1. rock salt TlCl: GW (G₀W₀@LDA) theoretical minimum direct band gap 3.794 eV [experiment: TlCl (CsCl structure, Pm-3m): smallest direct gap 3.41 eV (4.2 K, X6+ to X6-)]